DFT results

- Nb2Mn3Fe [Ama2]: r²SCAN mean atomic volume 14.3 Å^3/atom
- Hf2Ta3C3Br [P-3m1]: r2SCAN+rVV10 mean atomic volume 14.8 Å^3/atom
- Ta3Co5B2 [P4/mbm]: r²SCAN mean atomic volume 11.5 Å^3/atom
- CsCoFeO4 [P31c]: r2SCAN+U mean atomic volume 18.3 Å^3/atom
- Nb2SiTe4 [P2_1/c]: r²SCAN mean atomic volume 27.5 Å^3/atom
- TlAlI4 [P2_1]: PBE mean atomic volume 52.8 Å^3/atom
- LiAu2F6 [C2/c]: r²SCAN mean atomic volume 14.7 Å^3/atom
- KPtAs [P2_1/c], spin-unpolarized: r²SCAN mean atomic volume 26.0 Å^3/atom
- U5Si3C [P6_3/mcm]: r²SCAN mean atomic volume 20.3 Å^3/atom
- K2PdBi2 [Cmcm]: r²SCAN mean atomic volume 37.4 Å^3/atom
- CrRh [Pmma]: r²SCAN mean atomic volume 13.5 Å^3/atom
- VS2Br2 [C2/m]: r2SCAN+rVV10 mean atomic volume 23.2 Å^3/atom